{"formula": "Si-N bond breaking in silicon nitride (modeled by the cluster Si(OH)3-N(SiH3)2) by an aqueous F⁻/NH4⁺ etchant", "case": "3 further explicit waters, etchant at 1 mol/L, its parts already together, associative path", "xc": "PBE0-D3(BJ)/SMD//B3LYP-D4", "remark": "this method missed its lab check; the change with temperature is unreliable; ωB97M-V's Si-N barriers are far below those from measured etch rates", "common logarithm of the transition-state theory (TST) rate per bond per second with 1 molar pre-associated etchant at 80 °C": 2.8}
{"formula": "reaction of the H2PO4⁻ anion with Ga(OH)2(H2O)–NHGa(OH)2(H2O) (model compound for GaN) that cleaves the Ga–N linkage in water", "case": "3 further explicit waters, etchant at 1 mol/L, a path on which the metal first binds the new group", "xc": "ωB97M-V/C-PCM//B3LYP-D4", "remark": "this method missed its lab check; the change with temperature is unreliable; the metal has fewer neighbors than in many solids, so may react far more easily than its film; the metal may hold too few waters; ωB97M-V's barriers on metals are below measured ones; forms with a further bridge, which can be much lower, were left out", "per-bond log10 TST rate (rate in s⁻¹) for 1 M etchant at T = 80 °C": 6.4, "per-bond log10 TST rate (rate in s⁻¹) for 1 M etchant at T = 160 °C": 7.4}
{"formula": "the aqueous oxidation of the Ge-Ge bond of GeF3-GeH3 (a cluster model of germanium) by peracetic acid", "case": "3 further explicit waters, etchant at 1 mol/L, multistep oxidation", "xc": "r²SCAN-D4/SMD//B3LYP-D4", "remark": "this method missed its lab check; the change with temperature is unreliable; B3LYP-D4 and ωB97M-V disagree, so the saddle may be misplaced; ωB97M-V's barriers for Ge and SiGe are far above those from measured etch rates", "per-bond log10 TST rate (rate in s⁻¹) for 1 M etchant at T = 80 °C": 5.0}
{"formula": "aqueous-phase Si–C bond cleavage by H2O in a Si(OH)3-CH3 cluster model of low-k organosilicate glass", "case": "3 further explicit waters, in pure water, associative path", "xc": "ωB97M-V/C-PCM//B3LYP-D4", "remark": "this method missed its lab check; the change with temperature is unreliable", "lg(k/s⁻¹) per bond from Eyring theory in pure H2O at 80 °C": -20.4, "lg(k/s⁻¹) per bond from Eyring theory in pure H2O at 160 °C": -16.0}
{"formula": "aqueous cleavage of the Si-N bond of SiF3-NHSiH3 (a cluster model of silicon nitride) by NH2OH (by its O)", "case": "3 further explicit waters, etchant at 1 mol/L, associative path", "xc": "r²SCAN-D4/SMD//B3LYP-D4", "remark": "this method missed its lab check; the change with temperature is unreliable; another path, with a much lower barrier, may be taken instead; ωB97M-V's Si-N barriers are far below those from measured etch rates", "per-bond log10 TST rate (rate in s⁻¹) for 1 M etchant at T = 80 °C": 7.1}
{"formula": "Si–N bond cleavage in the silicon nitride cluster model Si(NH2)3-N(SiH3)2 by HF with HCl in aqueous solution", "case": "3 further explicit waters, etchant at 1 mol/L, its parts already together, associative path", "xc": "LC-ωPBE-D3(BJ)/SMD//B3LYP-D4", "remark": "this method missed its lab check; the change with temperature is unreliable; probably overstates the barrier, as another protonated group would leave first; ωB97M-V's Si-N barriers are far below those from measured etch rates", "common logarithm of the transition-state theory (TST) rate per bond per second with 1 molar pre-associated etchant at 80 °C": 1.1}
{"formula": "Si–H bond cleavage in the silicon cluster model Si(SiH3)3-H by H2F3⁻ in aqueous solution", "case": "3 further explicit waters, etchant at 1 mol/L, associative path", "xc": "PBE0-D3(BJ)/SMD//B3LYP-D4", "remark": "this method missed its lab check; the change with temperature is unreliable", "per-bond log10 TST rate (rate in s⁻¹) for 1 M etchant at T = 80 °C": -0.7}
{"formula": "reaction in water in which HO2⁻ oxidizes the Si–Ge bond of Si(OSiH3)(GeH3)2-GeH3 (a molecular model of SiGe underneath its native oxide)", "case": "3 further explicit waters, etchant at 1 mol/L, multistep oxidation", "xc": "PBE0-D3(BJ)/SMD//B3LYP-D4", "remark": "this method missed its lab check; the change with temperature is unreliable; rough, as its top isn't a saddle; ωB97M-V's barriers for Ge and SiGe are far above those from measured etch rates", "per-bond log10 TST rate (rate in s⁻¹) for 1 M etchant at T = 80 °C": 7.1}
{"formula": "Si-C bond breaking by acid hydrolysis (H3O⁺, aqueous) in the Si(OH)2F-CH3 cluster model of a low-dielectric-constant organosilicate", "case": "3 further explicit waters, etchant at 1 mol/L, associative path", "xc": "DLPNO-CCSD(T)/CBS//B3LYP-D4 plus ωB97M-V/SMD solvation", "remark": "this method missed its lab check; the change with temperature is unreliable; probably too high, as the hydronium must stay beside the bond", "per-bond log10 TST rate (rate in s⁻¹) for 1 M etchant at T = 80 °C": -18.8, "per-bond log10 TST rate (rate in s⁻¹) for 1 M etchant at T = 160 °C": -14.9}
{"formula": "Si-O bond-breaking step in wet etching of Al silicate by aqueous OH⁻ (cluster model Si(OH)3-OAl(OH)2(H2O))", "case": "3 further explicit waters, etchant at 1 mol/L, associative path", "xc": "r²SCAN-D4/SMD//B3LYP-D4", "remark": "this method missed its lab check; the change with temperature is unreliable; the metal has fewer neighbors than in many solids, so may react far more easily than its film; the metal may hold too few waters; forms with a further bridge, which can be much lower, were left out", "per-bond log10 TST rate (rate in s⁻¹) for 1 M etchant at T = 80 °C": -3.3}
{"formula": "aqueous oxidation of the Si-Si bond of Si(AsH2)(SiH3)(OH)-SiH3 (a cluster model of silicon with arsenic) by peracetic acid", "case": "3 further explicit waters, etchant at 1 mol/L, multistep oxidation", "xc": "LC-ωPBE-D3(BJ)/SMD//B3LYP-D4", "remark": "this method missed its lab check; the change with temperature is unreliable", "per-bond log10 TST rate (rate in s⁻¹) for 1 M etchant at T = 80 °C": -4.2}
{"formula": "aqueous-phase H3PO4-mediated hydrolysis of the Si–N linkage in hydrogen-rich nitride or polysilazane modeled as the SiH2(NH2)-NHSiH3 cluster", "case": "3 further explicit waters, etchant at 1 mol/L, associative path", "xc": "ωB97M-V/C-PCM//B3LYP-D4", "remark": "this method missed its lab check; the change with temperature is unreliable; probably overstates the barrier, as another protonated group would leave first; ωB97M-V's Si-N barriers are far below those from measured etch rates", "per-bond log10 TST rate (rate in s⁻¹) for 1 M etchant at T = 80 °C": 7.5, "per-bond log10 TST rate (rate in s⁻¹) for 1 M etchant at T = 160 °C": 7.6}
{"formula": "reaction of the OH⁻ anion with Si(OH)2F–OSi(OH)3 (model compound for SiO2) that cleaves the Si–O linkage in water", "case": "3 further explicit waters, etchant at 1 mol/L, associative path", "xc": "DLPNO-CCSD(T)/CBS//B3LYP-D4 plus ωB97M-V/SMD solvation", "remark": "this method missed its lab check; the change with temperature is unreliable", "per-bond log10 TST rate (rate in s⁻¹) for 1 M etchant at T = 80 °C": 6.2}
{"formula": "the aqueous cleavage of the Si-Br bond of Si(SiH3)3-Br (a cluster model of silicon after a halogen's etch) by HF", "case": "1 further explicit water, etchant at 1 mol/L, associative path", "xc": "LC-ωPBE-D3(BJ)/SMD//B3LYP-D4", "remark": "this method missed its lab check; the change with temperature is unreliable; rough, as its top isn't a saddle", "per-bond log10 TST rate (rate in s⁻¹) for 1 M etchant at T = 80 °C": -2.4}
{"formula": "aqueous Si(OH)3-CH2SiH3 + F⁻ reaction (Si-C cleavage, SiC or SiCO cluster model)", "case": "1 further explicit water, etchant at 1 mol/L, associative path", "xc": "LC-ωPBE-D3(BJ)/SMD//B3LYP-D4", "remark": "this method missed its lab check; the change with temperature is unreliable; B3LYP-D4 and ωB97M-V disagree, so the saddle may be misplaced; with so few waters the separated reactants lie too high, so the etchant seems too reactive", "per-bond log10 TST rate (rate in s⁻¹) for 1 M etchant at T = 80 °C": -4.7}
{"formula": "reaction of the NH2O⁻ anion with Si(OH)2F–OSi(OH)3 (model compound for SiO2) that cleaves the Si–O linkage in water", "case": "3 further explicit waters, etchant at 1 mol/L, associative path", "xc": "LC-ωPBE-D3(BJ)/SMD//B3LYP-D4", "remark": "this method missed its lab check; the change with temperature is unreliable", "per-bond log10 TST rate (rate in s⁻¹) for 1 M etchant at T = 80 °C": 3.6}
{"formula": "the aqueous cleavage of the Si-O bond of Si(SiH3)3-OH (a cluster model of silicon) by HF with H3O⁺", "case": "3 further explicit waters, etchant at 1 mol/L, its parts already together, direct path with no adduct", "xc": "PBE0-D3(BJ)/SMD//B3LYP-D4", "remark": "this method missed its lab check; the change with temperature is unreliable", "common logarithm of the transition-state theory (TST) rate per bond per second with 1 molar pre-associated etchant at 80 °C": 3.4}
{"formula": "aqueous Si(OH)3-OSiH3 + HF reaction (Si–O cleavage, SiO2 cluster model)", "case": "6 further explicit waters, etchant at 1 mol/L, associative path", "xc": "LC-ωPBE-D3(BJ)/SMD//B3LYP-D4", "remark": "this method missed its lab check; the change with temperature is unreliable", "per-bond log10 TST rate (rate in s⁻¹) for 1 M etchant at T = 80 °C": 1.7}
{"formula": "aqueous Si-Cl scission on post-halogen-etch Si (Si(SiH3)3-Cl cluster) with F⁻ as the attacking species", "case": "4 further explicit waters, etchant at 1 mol/L, associative path", "xc": "r²SCAN-D4/SMD//B3LYP-D4", "remark": "this method missed its lab check; the change with temperature is unreliable; rough, as its top isn't a saddle", "per-bond log10 TST rate (rate in s⁻¹) for 1 M etchant at T = 80 °C": 6.6}
{"formula": "reaction of the H2PO4⁻ anion with SiF3–OSiH3 (model compound for SiO2) that cleaves the Si–O linkage in water", "case": "3 further explicit waters, etchant at 1 mol/L, associative path", "xc": "ωB97M-V/C-PCM//B3LYP-D4", "remark": "this method missed its lab check; the change with temperature is unreliable", "per-bond log10 TST rate (rate in s⁻¹) for 1 M etchant at T = 80 °C": 7.4, "per-bond log10 TST rate (rate in s⁻¹) for 1 M etchant at T = 160 °C": 6.8}
{"formula": "aqueous B(OH)2-NHSiH3 + HF reaction (B–N cleavage, SiBN cluster model)", "case": "3 further explicit waters, etchant at 1 mol/L, associative path", "xc": "PBE0-D3(BJ)/SMD//B3LYP-D4", "remark": "this method missed its lab check; the change with temperature is unreliable", "per-bond log10 TST rate (rate in s⁻¹) for 1 M etchant at T = 80 °C": 0.6}
{"formula": "Si–N bond cleavage in Si(NH2)2F-NHSiH3 (silicon nitride cluster model) via acid hydrolysis with aqueous H3O⁺", "case": "2 further explicit waters, etchant at 1 mol/L, associative path", "xc": "DLPNO-CCSD(T)/CBS//B3LYP-D4 plus ωB97M-V/SMD solvation", "remark": "this method missed its lab check; the change with temperature is unreliable; probably overstates the barrier, as another protonated group would leave first; another path, with a much lower barrier, may be taken instead; ωB97M-V's Si-N barriers are far below those from measured etch rates", "per-bond log10 TST rate (rate in s⁻¹) for 1 M etchant at T = 80 °C": 4.4, "per-bond log10 TST rate (rate in s⁻¹) for 1 M etchant at T = 160 °C": 5.7}
{"formula": "aqueous cleavage of the Si-O bond of Si(CH3)2(OSi(CH3)3)-OSi(CH3)3 by OH⁻", "case": "3 further explicit waters, etchant at 1 mol/L, associative path", "xc": "r²SCAN-D4/SMD//B3LYP-D4", "remark": "this method missed its lab check; the change with temperature is unreliable", "per-bond log10 TST rate (rate in s⁻¹) for 1 M etchant at T = 80 °C": -2.3}
{"formula": "aqueous Ge(OH)F2-OGe(OH)3 + HF + H3O⁺ reaction (Ge–O cleavage, GeO2 cluster model)", "case": "3 further explicit waters, etchant at 1 mol/L, its parts already together, associative path", "xc": "r²SCAN-D4/SMD//B3LYP-D4", "remark": "this method missed its lab check; the change with temperature is unreliable", "common logarithm of the transition-state theory (TST) rate per bond per second with 1 molar pre-associated etchant at 80 °C": 6.5}
{"formula": "aqueous Ge(SiH3)(OH)2-SiH3 + HF + H3O⁺ reaction (Ge–Si cleavage, SiGe cluster model)", "case": "3 further explicit waters, etchant at 1 mol/L, its parts already together, associative path", "xc": "ωB97M-V/C-PCM//B3LYP-D4", "remark": "this method missed its lab check; the change with temperature is unreliable; ωB97M-V's barriers for Ge and SiGe are far above those from measured etch rates", "common logarithm of the transition-state theory (TST) rate per bond per second with 1 molar pre-associated etchant at 80 °C": -14.9}
{"formula": "the aqueous cleavage of the Si-C bond of Si(OH)3-CH=CH2 (a cluster model of a low-k film, as made or after a plasma) by F⁻", "case": "3 further explicit waters, etchant at 1 mol/L, associative path", "xc": "ωB97M-V/C-PCM//B3LYP-D4", "remark": "this method missed its lab check; the change with temperature is unreliable", "per-bond log10 TST rate (rate in s⁻¹) for 1 M etchant at T = 80 °C": -8.7}
{"formula": "Si–Si bond rupture in aqueous medium with OH⁻ as the etching species (silicon represented by the cluster SiH2(OH)–SiH2F)", "case": "3 further explicit waters, etchant at 1 mol/L, associative path", "xc": "PBE0-D3(BJ)/SMD//B3LYP-D4", "remark": "this method missed its lab check; the change with temperature is unreliable", "per-bond log10 TST rate (rate in s⁻¹) for 1 M etchant at T = 80 °C": 5.5}
{"formula": "Si-N bond-breaking reaction in wet etching of silicon nitride by aqueous F⁻ (cluster model Si(NH2)F2-NHSiH3)", "case": "3 further explicit waters, etchant at 1 mol/L, associative path", "xc": "ωB97M-V/C-PCM//B3LYP-D4", "remark": "this method missed its lab check; the change with temperature is unreliable; ωB97M-V's Si-N barriers are far below those from measured etch rates", "per-bond log10 TST rate (rate in s⁻¹) for 1 M etchant at T = 80 °C": 3.7}
{"formula": "Si–N hydrolysis at Si(NH2)2-NH in cyclic Si(NH2)2NH(SiH2NH) (silicon nitride cluster model, aq, H3PO4-assisted)", "case": "3 further explicit waters, etchant at 1 mol/L, associative path", "xc": "ωB97M-V/C-PCM//B3LYP-D4", "remark": "this method missed its lab check; the change with temperature is unreliable; probably overstates the barrier, as another protonated group would leave first; another path, with a much lower barrier, may be taken instead; ωB97M-V's Si-N barriers are far below those from measured etch rates", "per-bond log10 TST rate (rate in s⁻¹) for 1 M etchant at T = 80 °C": -1.8, "per-bond log10 TST rate (rate in s⁻¹) for 1 M etchant at T = 160 °C": 1.0}
{"formula": "the aqueous cleavage of the Si-Si bond of SiH2(OH)-SiH(SiH3)2 (a cluster model of silicon) by water", "case": "3 further explicit waters, in pure water, direct path with no adduct", "xc": "LC-ωPBE-D3(BJ)/SMD//B3LYP-D4", "remark": "this method missed its lab check; the change with temperature is unreliable", "lg(k/s⁻¹) per bond from Eyring theory in pure H2O at 80 °C": -2.9, "lg(k/s⁻¹) per bond from Eyring theory in pure H2O at 160 °C": -1.5}
{"formula": "the aqueous cleavage of the Ga-As bond of GaCl2(H2O)-AsH2 (a cluster model of GaAs) by H3PO4", "case": "3 further explicit waters, etchant at 1 mol/L, a path on which the metal first binds the new group", "xc": "r²SCAN-D4/SMD//B3LYP-D4", "remark": "this method missed its lab check; the change with temperature is unreliable; the metal has fewer neighbors than in many solids, so may react far more easily than its film; the metal may hold too few waters; ωB97M-V's barriers on metals are below measured ones", "per-bond log10 TST rate (rate in s⁻¹) for 1 M etchant at T = 80 °C": 5.5, "per-bond log10 TST rate (rate in s⁻¹) for 1 M etchant at T = 160 °C": 5.3}
{"formula": "HO2⁻-mediated Si–H bond oxidation of the Si model cluster Si(SiH3)F2–H in water", "case": "3 further explicit waters, etchant at 1 mol/L, multistep oxidation", "xc": "r²SCAN-D4/SMD//B3LYP-D4", "remark": "this method missed its lab check; the change with temperature is unreliable", "per-bond log10 TST rate (rate in s⁻¹) for 1 M etchant at T = 80 °C": 8.8}